Computed values

Task: estimate the r²SCAN+rVV10 result for neutral Cr_Mo in PtCrMo₂N [P4/mmm] (30-atom cell) (remark: doubtful).
Answer: N(E) within ~0.4 eV of EF 0.699 states/eV per atom, spin polarisation in the vicinity of the Fermi level -1.10 %, total magnetization of the cell 8.899 μ_B and maximum local spin moment 2.509 μ_B

Q: What does r2SCAN give for a neutral Au vacancy in Li7AuN2 [Cmmm] (40-atom cell, from the pure elements)?
A: The ΔEf is 0.87 eV.

Q: What does MS0 give for a (110) slab of ZnBeS₂ [I-42d] (5.4 Å film)?
A: The E_vac − E_VBM is 6.61 eV.

Task: estimate the r²SCAN+SOC result for a (10-10) slab of HfSc₂B₆ [P6/mmm] (9.4 Å film).
Answer: N(E) within ~0.2 eV of EF 0.277 states/eV per atom

Task: estimate the rVV10 result for Sb_Mn in MnSe [P4/nmm] (1 in 16).
Answer: substitution energy E_sub 2.31 eV

Q: What does PBEsol give for neutral V_Mg in Sn₂YMg [I-42m] (32-atom cell)?
A: The N(E) within ~0.4 eV of EF is 0.361 states/eV per atom.

Task: estimate the r²SCAN+D3(BJ) result for neutral V_Na in Na₃Cs₃As₂ [R-3m] (32-atom cell).
Answer: total magnetization of the cell 1 μ_B and maximum local spin moment 0.271 μ_B

Task: estimate the r2SCAN result for Zn₅Sc₆Si [Cmmm].
Answer: a 4.694 angstrom, length of lattice vector b 14.14 angstrom, cell parameter along the c axis 6.627 angstrom, density ρ 4.718 g/cm^3, mean nearest-neighbor separation 2.827 angstrom and average distance between Sc and its 8 nearest neighbours 2.878 angstrom

Task: estimate the HSE06 result for Zn₈Pd [I4/mmm].
Answer: calculated energy gap 0.00 eV

Task: estimate the r2SCAN result for neutral Sn_Se (site 1 of 2) in Sn₅GeSe₆ [C2/m] (36-atom cell) (remark: doubtful: the cell's symmetry or starting geometry may have kept it from a lower structure).
Answer: average outward breathing displacement of the defect's nearest neighbours -0.012 angstrom and displacement d_max of the most displaced host atom 0.282 angstrom

Q: What does PBEsol give for Ru₅NiCo₂Ge₂Si₆ [P1]?
A: The density ρ is 8.286 g/cm^3, the mean nearest-neighbor separation is 2.355 angstrom, the a is 6.536 angstrom, the length of lattice vector b is 6.544 angstrom, the cell parameter along the c axis is 6.575 angstrom and the average distance between Ni and its 13 nearest neighbours is 2.633 angstrom.

Task: estimate the r2SCAN result for the (10-10) surface of Au2Cu3InSn6 [P-3m1] (7.4 Å film).
Answer: surface energy σ 0.60 J/m2

Q: What does r²SCAN+rVV10 give for neutral V_Cr in Ir₆CrTi [P4/mmm] (32-atom cell, from the pure elements) (remark: doubtful: it includes the strain energy of another functional's geometry)?
A: The ΔEf is 3.27 eV.

Q: What does BLYP give for a (001) slab of GaCo₄Se₈ [F-43m] (15.0 Å film) (remark: doubtful: it includes the strain energy of another functional's geometry)?
A: The surface energy σ is 0.00 J/m2.

Q: What does HSE06 give for the (010) surface of Sc3SiTe2 [C2/m] (6.0 Å film) (remark: doubtful: it includes the strain energy of another functional's geometry)?
A: The surface energy σ is 1.47 J/m2.

Q: What does r2SCAN give for Si_Pt in damiaoite (In₂Pt) (12.5% Si)?
A: The N(E) within ~0.4 eV of EF is 0.346 states/eV per atom.

Task: estimate the r2SCAN result for neutral Hᵢ in GaAl [R-3m] (under -1.5% of biaxial strain in the (0001) plane ({111} on the underlying cubic axes), 32-atom cell).
Answer: N(E) within ~0.4 eV of EF 0.371 states/eV per atom

Task: estimate the vdW-DF-cx result for Zn₂Zr₄O [P-1].
Answer: N(E) within ~0.4 eV of EF 0.819 states/eV per atom

Task: estimate the PBEsol result for Cl_F (3-fold site) in LuRb₃F₆ [C2/m] (1 in 18).
Answer: substitution energy E_sub 1.84 eV

Task: estimate the MS0 result for MnNaCs₂H₆ [P-3m1] (remark: doubtful: it includes the strain energy of another functional's geometry).
Answer: formation enthalpy -0.31 eV atom⁻¹

Task: estimate the r2SCAN result for CsF₂ [I4/mmm].
Answer: a 4.136 angstrom and cell parameter along the c axis 16.15 angstrom

Q: What does LC-ωPBE give for Al₂InSc₂N₅ [Imm2]?
A: The calculated widest gap in the density of states around EF is 7.586 eV and the calculated electronic gap between occupied and empty levels is 7.586 eV.

Task: estimate the LDA result for Bi₂Ca₅O₂ [P4/mmm] (remark: doubtful: it includes the strain energy of another functional's geometry).
Answer: formation enthalpy -1.98 eV atom⁻¹

Task: estimate the vdW-DF3-opt2 result for neutral Ag_Hf in AgPd₂Hf [P4/mmm] (32-atom cell).
Answer: N(E) within ~0.4 eV of EF 0.344 states/eV per atom